DFT results

[r²SCAN] cubic FeAl (Pm-3m, no. 221), tensile axis ∥ [111], all other σ_ij = 0 (remark: a lower, probably false magnetic state was set aside; run without spin, though a magnetic state lies lower at the highest stress; past the first instability in r2SCAN): stiffness of the softest long-wavelength acoustic mode at a tensile strain of 17.5% = 16.2 GPa, stiffness of the softest long-wavelength acoustic mode at a tensile strain of 20% = 14.3 GPa
[r²SCAN] non-crystalline Ga2O3, O atom (bonded to 3 Ga; 3.88 Å from the defect) at an O vacancy holding two H (charge +2; as one H on metal and a hydroxyl; the missing O was bonded to 3 Ga; nearest metals Ga at 1.7 Å, Ga at 2.1 Å, Ga at 2.9 Å, Ga at 3.3 Å and Ga at 3.4 Å) (remark: not checked against measurements; a learned potential made the glass; without the cell's charged background, about 0.2 eV higher per unit of positive charge; with the core hole its sign may differ): initial-state contribution to the O 1s binding energy shift from the average over O atoms in the defect-free film = 0.20 eV, initial-state contribution to the O 1s binding energy shift, referenced to the same atom with no defect present = 0.35 eV
[r2SCAN+rVV10//rev-vdW-DF2] the sublimation 2 Pr(C2H12B2N)3(s) → Pr2B12C12H72N6(g) (C2H12B2N has SMILES [BH3-][N+]([BH3-])(C)C), chain structure, space group P21/c, 4 formula units per primitive cell (remark: the same calculation in rev-vdW-DF2 missed its lab check on differences between like compounds): enthalpy of sublimation at 298 K = 184.1 kJ mol⁻¹
[r2SCAN+rVV10] a shorted capacitor of wurtzite Al0.67Sc0.33N (0001) between Ru(0001) electrodes, 8 cation planes thick, ordered alloy with zigzag chains of the rarer cation, hcp Ru strained to fit the film, abrupt single-domain model, with 2/3 N added for each outermost cation at its top interface, polarized toward the top interface (remark: not checked against measurements; includes any change in the interface's reconstruction): excess-N formation energy E_f relative to the stoichiometric interface (μ_N from N2 at 0 K, uncorrected) = -1.18 eV per N added